{"formula": "α-Bi2Te3", "xc": "perturbation theory (r2SCAN)", "electronic permittivity, as AMSET was given it": 24.0}
{"formula": "In3Mg2Y", "sg": "Pmmm", "xc": "r2SCAN", "magnetic moment [μB/atom]": 0.09}
{"formula": "Sr3Se2S(0 1 0) surface", "sg": "Cc", "xc": "r2SCAN+rVV10", "ionization potential [eV]": 4.71}
{"formula": "WSb14O24", "sg": "P1", "xc": "r2SCANh", "formation energy [eV/atom]": -1.42}
{"formula": "B13C2", "sg": "R-3m", "xc": "r2SCAN", "magnetic moment [μB/atom]": 0.00}
{"formula": "shandite-type In2Rh3S2", "xc": "r2SCAN", "root-mean-square Fermi velocity [10⁵ m/s]": 3.72, "plasma frequency along a [eV]": 3.07, "plasma frequency along b [eV]": 3.07, "plasma frequency along c [eV]": 3.04}
{"formula": "ZnTi3O", "sg": "P4/mbm", "xc": "PBEsol", "formation energy [eV/atom]": -1.24}
{"formula": "In2MgN2", "sg": "R-3m", "xc": "BSE on r2SCAN", "linear dichroism of the N K edge [Mb]": 2.78, "depth of the N K edge's first peak under the conduction band by the Bethe-Salpeter equation [eV]": -1.3}
{"formula": "Zn3Ag2La(11-21) surface", "sg": "P6/mmm", "xc": "r2SCAN", "surface energy [J/m2]": 1.08}
{"formula": "ordered Ga0.875Al0.125Sb", "sg": "F-43m", "xc": "r2SCAN+rVV10", "shear modulus [GPa]": 34, "Young's modulus [GPa]": 86}
{"formula": "Cu3Na5HAs4O16", "sg": "P-1", "xc": "r2SCAN+U", "magnetic moment [μB/atom]": 0.00}
{"formula": "BaAg2SiS4", "sg": "I-42m", "xc": "HSE06 with spin-orbit coupling where it matters, over all directions", "electron effective mass [m_e]": 0.27}